Calculated properties

Calculations on the band of the rock of NH2 bonded to Hf and Si (one mode per cell) at the reacting site after the step N-H* + HfCl4 → N-HfCl3* + HCl on Si(100)-(2×1) with coadsorbed NH2 and H (one pair per dimer, all NH2 along one edge of the dimer row) (1.2 nm² cell) with DFT (PBEsol) (remark: not checked against measurements; the product may have lower forms; rough, from few k-points) yield an infrared intensity (per cell, summed over both in-plane directions) of 130 km/mol.

Calculations on the band of the N-H stretch of NH bonded to Hf and Si (one mode per cell) at the reacting site after the step N-H* + Hf(NEtMe)4 → N-Hf(NEtMe)3* + HNEtMe on α-cristobalite SiO2(101) with 4.9 NH2 per nm² (1.6 nm² cell) with DFT (PBEsol) (remark: not checked against measurements; one of several forms of this termination; the product may have lower forms) yield an infrared intensity (per cell, field normal to the surface) of 1.6 km/mol.